Calculated properties

Compound, System, Functional, Result
uncharged aqueous species [Si(C7H5O3)(OH)3], "tetrahedral, singlet, ligand bound by 1 carboxyl O, protonated at phenolic O; ligand, in any protonation state: salicylate", B3LYP-D4/C-PCM with no outer waters, distance from the Si center to the coordinated carboxyl oxygen 1.687 Å; length of the shortest Si–OH bond 1.616 Å; length of the longest silicon–hydroxide bond 1.625 Å
SiO2(C2H3O2)(OH)²⁻ ion in water solution, "tetrahedral, singlet, ligand bound by 1 carboxyl O; ligand, in any protonation state: acetate", B3LYP-D4/C-PCM with no outer waters, distance from the Si center to the coordinated carboxyl oxygen 1.784 Å; Si–oxo bond length 1.585 Å; bond length R(Si–OH) 1.694 Å